1. adsorbed NiCl2 on the Ni-terminated δ-phase Ni2Si(100) slab (lattice parameters b < a < c) with a preadsorbed Cl coverage of 5.7 nm⁻², in-plane cell area 1.05 nm²: rev-vdW-DF2 (remark: an adsorbed state may be short-lived; it may split as it lands) net adsorbate charge (Bader partitioning of the electron density) -0.74 e, adsorbate-induced work function change 0.04 eV, highest adsorbate normal-mode frequency (harmonic approximation) 256 cm⁻¹
2. O_i near the a-Al2O3/a-InGaZnO4 interface, 1.5 Å into the amorphous InGaZnO4 from interface 2, bonded to 1 In + 2 O at charge +2, bonded to 1 Al + 1 Ga + 1 In + 1 Zn at charge -2: HISS (remark: one site in one model; a metastable level in HSE06; the glass itself may hold the carrier; its depth differs with its charge; the same calculation in HSE06 missed its lab check) (0/-1) charge transition level above the a-InGaZnO4 VBM 2.66 eV
3. Ti2AlC (P6_3/mmc, hexagonal), vacancy-mediated chromium diffusion, occupying the Al lattice site, associated with a missing Al atom: r²SCAN (remark: not checked against measurements; activation energies built on it missed their lab check) migration barrier within the (001) plane 0.80 eV, highest saddle-point energy for solute jumps, relative to the most stable solute–vacancy pair 0.56 eV
4. BN, B primary knock-on atom (PKA), hexagonal BN structure, atom with 3 N neighbours, 192 atoms at 0 K, lattice from r2SCAN+rVV10, recoil direction [0.37 -1 0.63 0.62] (58° from a bond), passing 0.6 Å from the N atom 4.1 Å along the path: r2SCAN molecular dynamics (remark: not checked against measurements) E_stored (relaxed defects, E_PKA = 42.8 eV) 15.39 eV
5. MgO (Fm-3m), F on O's site next to Ti on Mg's site, charge 0, spin 3/2, about Cs symmetry, nucleus: Mg with 5 O at 2.03 to 2.13 Å, 2.93 Å from the atom with the most spin, mean of 2 alike: HSE (remark: the isotropic part lacks core polarization) isotropic HFCC of magnesium-25 -7.99 MHz, anisotropic ²⁵Mg hyperfine coupling constant b (A∥ = a + 2b) -0.60 MHz
6. beta-Ga2O3, (Hf_Ga–Vac_Ga) defect complex, at Ga sites with 4 O neighbors (average 1.84 Å) and 4 O neighbors (average 1.84 Å), spin moment 2 μB in the 0 charge state and 1 μB in the -1 charge state: HSE (remark: it has rearranged away from the named sites; one charge is never the lowest (negative U); such energies were too low in their lab check) vertical luminescence energy for conduction-band electron capture, initial defect charge 0 1.04 eV, vertical excitation energy from the defect level to the CBM, initial charge state -1 3.58 eV
7. CO2 adsorbed on Si-terminated HfSi(210) (axes b < c < a): r2SCAN+rVV10//rev-vdW-DF2 (remark: the same calculation in rev-vdW-DF2 missed its lab check on binding energies) G_ads (harmonic), 10 Pa, 200 °C -0.33 eV, G_ads (harmonic), 10 Pa, 300 °C -0.08 eV, G_ads (harmonic), 10 Pa, 400 °C 0.16 eV
8. extra H atom on RhAl(110) (Al/Rh termination) at a pre-existing H coverage of 13.8 nm⁻², in-plane cell area 1.01 nm²: rev-vdW-DF2 net adsorbate charge (Bader partitioning of the electron density) -0.30 e, adsorbate-induced work function change -0.11 eV, highest adsorbate normal-mode frequency (harmonic approximation) 1757 cm⁻¹
9. alpha-quartz SiO2 (P3221), N on O's site next to interstitial Li, net spin 1 μB at charge -1 and 0 μB at charge -2, in a metastable form at charge -1: DD-r2SCAN (remark: one charge is never the lowest (negative U); the pair isn't bound at some charges; one vibration describes it poorly; such barriers missed their lab check, and real ones can be far lower) classical thermal barrier for electron capture from the 1D configuration-coordinate model, starting charge state -1 0.67 eV, ΔE_b for e⁻ capture (Marcus), initial charge state -1 0.05 eV
10. Si(100)-(2×1), with one Br on each dimer atom, Mo atom (in Cl2MoO2; bonded to 2 O and 2 Cl, and to Br of the surface) of reacted MoO2Cl2 (turned into BrCl2MoO2 (with Br from the slab, on Si)), coverage 0.85 per nm²: r2SCAN on r2SCAN+rVV10 geometries (remark: other products may be lower; less sure, as electrons probably drifted into a level that the hole pulls down) Bader charge of Mo with the core hole (hole charge included) 1.95 e, ΔN_Bader of the adsorbate (core-hole state minus ground state, overestimates charge transfer) 0.97
11. gaseous MnCp(CO)2(OH2), name: aquadicarbonyl(cyclopentadienyl)manganese: binary-encounter-Bethe (BEB) theory on G0W0 levels//ωB97X-D3(BJ) (remark: not checked against measurements) maximum of the total ionization cross section σ_ion(E) for electron collisions 25.7 Å², electron energy at the ionization cross section maximum 84 eV
12. sapphire (Al2O3), (Cl_O–Y_Al) defect complex, 0 charge state, S = 1/2, symmetry close to C1: r2SCAN on HSE06 geometries (remark: this charge is never the stable one) net spin magnetization summed over all Al sites 0.14 electrons, net spin magnetization summed over all Cl sites 0.08 electrons, net spin magnetization summed over all O sites 0.34 electrons, net spin magnetization summed over all Y sites 0.43 electrons
13. O vacancy near the interface of amorphous SiO2 on monolayer MoS2, z = 4.0 Å into a-SiO2 (z = 0 at interface 2), bonding neighbors: 2 Si: HSE06+D3(BJ) (remark: one site in one model; one charge is only metastable; this method missed its lab check) Fermi level at the +2/+1 charge-state crossover, relative to the monolayer MoS2 VBM -0.14 eV, (+2/+1) charge transition level relative to the monolayer MoS2 CBM, measured downward 2.26 eV, (+2/+1) charge transition level above the a-SiO2 VBM 2.61 eV, trap depth below the conduction band of amorphous SiO2, +2/+1 transition 4.86 eV, Fermi level at the +2/0 charge-state crossover, relative to the monolayer MoS2 VBM -0.35 eV, (+2/0) charge transition level relative to the monolayer MoS2 CBM, measured downward 2.47 eV
14. bare Co(0001) surface, ordered monolayer of the carboxylic acid C7H5F9O2 (R-COOH → RCOO* + ½ H2, R = 1H,1H,2H,2H-perfluorohexyl), 1-molecule cell, 2.72 molecules/nm²: rev-vdW-DF2 (remark: not checked against measurements) reaction energy per molecule relative to the uncoated surface and gas-phase molecules (negative = favorable) -1.34 eV, reaction energy per unit area relative to the uncoated surface and gas-phase molecules (negative = favorable) -3.7 eV/nm², substrate work function before coating 5.23 eV
15. MoSi2 (I4/mmm, tetragonal), Hf_Mo center: PBEsol on r2SCAN geometries (remark: not checked against measurements; may not be converged with the cell's size) heat of solution of hafnium (references: bulk Hf and bulk Mo) 1.06 eV
16. H3PO4-mediated hydrolytic cleavage of the Si–Si bond of the silicon model cluster SiHF2-SiH3 in water, associative pathway, 3 additional explicit waters, etchant concentration 1 mol/L: ωB97M-V/SMD//B3LYP-D4 (remark: this method missed its lab check) gas-phase electronic energy component of the Gibbs free energy of activation at 25 °C 82.1 kJ mol⁻¹, continuum solvation correction ΔΔG_solv to the free-energy barrier at 25 °C -40.6 kJ mol⁻¹, zero-point vibrational energy (ZPVE) contribution to the Gibbs energy of activation at 25 °C 3.7 kJ mol⁻¹, thermal enthalpy contribution to ΔG‡ at 25 °C -2.3 kJ mol⁻¹, entropy correction (-TΔS) to the Gibbs activation energy at 25 °C 58.0 kJ mol⁻¹